TaV$_{3}$Si$_{3}$Ge (Pm)
functional: PBEsol
mean distance from the V site to its 12 nearest neighbours: 2.706 Å